{"formula": "Ca4Hf4O11", "sg": "Pm", "xc": "r²SCAN", "remark": "signs depend on the cell's orientation", "e11 component of the piezoelectric stress tensor [C/m2]": -1.01, "e12 component of the piezoelectric stress tensor [C/m2]": 0.07, "e13 component of the piezoelectric stress tensor [C/m2]": -0.30, "e15 component of the piezoelectric stress tensor [C/m2]": 0.06, "e24 component of the piezoelectric stress tensor [C/m2]": -0.36, "e26 component of the piezoelectric stress tensor [C/m2]": -0.09}
{"formula": "monoclinic Zr2TeS3", "sg": "C2/m, monoclinic", "case": "holes", "xc": "r²SCAN + SOC", "remark": "The undoped crystal's own electrons and holes change the coefficient by 10 μV/K or more up to 10¹⁹ per cm³ at 300 K, up to 10²⁰ at 600 K and up to 10²⁰ at 900 K, and the second set's often at heavier doping and lower temperature too. Those values hang on the gap, and on giving electrons and holes the same relaxation time. r2SCAN usually makes a gap too narrow. HSE06 gives these bands a gap of 0.39 eV", "600 K Seebeck coefficient when doped to 1e+18 carriers per cubic centimeter [μV/K]": 86, "600 K Seebeck coefficient when doped to 1e+19 carriers per cubic centimeter [μV/K]": 103, "600 K Seebeck coefficient when doped to 1e+20 carriers per cubic centimeter [μV/K]": 122}
{"formula": "monoclinic SnHgCu2TeS3", "sg": "Cm, monoclinic", "xc": "r²SCAN", "remark": "without LO-TO splitting", "ω_max(Γ) [cm-1]": 322}
{"formula": "tetragonal SnGa4Sb2Se", "sg": "I-42m, tetragonal", "case": "free carriers (electrons)", "xc": "r²SCAN + SOC", "remark": "The undoped crystal's own electrons and holes change the coefficient by 10 μV/K or more up to 10¹⁸ per cm³ at 600 K and up to 10¹⁹ at 900 K, and the second set's often at heavier doping and lower temperature too. Those values hang on the gap, and on giving electrons and holes the same relaxation time. r2SCAN usually makes a gap too narrow. HSE06 gives these bands a gap of 0.59 eV", "300 K Seebeck coefficient when doped to 1e+18 carriers per cubic centimeter [μV/K]": -188, "300 K Seebeck coefficient when doped to 1e+19 carriers per cubic centimeter [μV/K]": -118, "300 K Seebeck coefficient when doped to 1e+20 carriers per cubic centimeter [μV/K]": -47}
{"formula": "hexagonal ZnO", "sg": "P6_3mc, hexagonal", "case": "free carriers (electrons)", "xc": "r²SCAN + SOC", "300 K Seebeck coefficient when doped to 1e+18 carriers per cubic centimeter [μV/K]": -282, "300 K Seebeck coefficient when doped to 1e+19 carriers per cubic centimeter [μV/K]": -114, "300 K Seebeck coefficient when doped to 1e+20 carriers per cubic centimeter [μV/K]": -30}
{"formula": "orthorhombic Mg3CaO4", "sg": "Cmmm, orthorhombic", "case": "T = 300 K", "xc": "r²SCAN", "50% thermal conductivity accumulation frequency [cm-1]": 143, "90% thermal conductivity accumulation frequency [cm-1]": 359}
{"formula": "monoclinic WSnO4", "sg": "P2_1/c, monoclinic", "xc": "r²SCAN", "average on-site harmonic force constant for tin [N/m]": 114, "average on-site harmonic force constant for tungsten [N/m]": 744, "average on-site harmonic force constant for oxygen [N/m]": 233}
{"formula": "triclinic PtAgF6", "sg": "P-1, triclinic", "case": "T = 300 K", "xc": "r²SCAN", "50% quantile of the κ_L-weighted phonon frequency distribution for a 100 nm grain size [cm-1]": 47, "90% quantile of the κ_L-weighted phonon frequency distribution for a 100 nm grain size [cm-1]": 198}
{"formula": "orthorhombic AuAgF4", "sg": "Fddd, orthorhombic", "xc": "r²SCAN", "remark": "without LO-TO splitting", "ω_max(Γ) [cm-1]": 549}
{"formula": "Sc2RuAg", "sg": "P4/mmm", "xc": "r²SCAN", "unscreened plasma energy ħω_pl [eV]": 5.1, "root mean square electron velocity on the Fermi surface [×10⁶ m/s]": 0.60, "electron–phonon coupling-weighted log-average phonon energy ħω_log [meV]": 14, "α²F(ω)/ω-weighted RMS phonon energy [meV]": 19, "EPC constant λ × second moment of the phonon energy ⟨ω²⟩ [meV²]": 85, "phonon energy at 50% of the integrated e-ph coupling strength λ [meV]": 13}
{"formula": "trigonal CoNiZnF6", "sg": "P-31c, trigonal", "xc": "r²SCAN+U", "one-dimensional rms displacement of Zn atoms at 0 K [Å]": 0.042, "one-dimensional rms displacement of Ni atoms at 0 K [Å]": 0.040, "one-dimensional rms displacement of Co atoms at 0 K [Å]": 0.042, "one-dimensional rms displacement of F atoms at 0 K [Å]": 0.060}
{"formula": "orthorhombic VMnNaO4", "sg": "Pnma, orthorhombic", "xc": "r²SCAN+U", "√⟨u_a²⟩ of Na at 298 K [Å]": 0.153, "root mean square displacement (RMSD) of Na along the crystallographic b axis at 298 K [Å]": 0.123, "u_rms of Na along c at 298 K [Å]": 0.116, "√⟨u_a²⟩ of Mn at 298 K [Å]": 0.108, "root mean square displacement (RMSD) of Mn along the crystallographic b axis at 298 K [Å]": 0.121, "u_rms of Mn along c at 298 K [Å]": 0.106}